r2SCAN+rVV10 predicts that monoclinic MgPbS2 (No. 12) has an average distance from the Mg site to its 3 nearest neighbors of 2.653 Å.